Ta6AuIn (Pm-3) was studied in r2SCAN meta-GGA, where its density equals 16.01 g/cm³, its energy above competing phases equals 115 meV/atom, its cohesive energy equals 6.68 eV/atom and its states at Fermi level equals 1.31 per eV per atom.
Sc2NS (R-3m) was studied in r2SCAN meta-GGA, where its density equals 3.94 g/cm³, its energy above competing phases equals 44 meV/atom, its cohesive energy equals 6.06 eV/atom and its states at Fermi level equals 0.36 per eV per atom.
CaLaSi4 (P6/mmm) was studied in r2SCAN meta-GGA, where its density equals 3.85 g/cm³, its energy above competing phases equals 71 meV/atom and its states at Fermi level equals 0.45 per eV per atom.
RbVMoO6 (Pnma) was studied in r2SCAN meta-GGA, where its density equals 3.98 g/cm³, its energy above competing phases equals 19 meV/atom and its cohesive energy equals 5.46 eV/atom.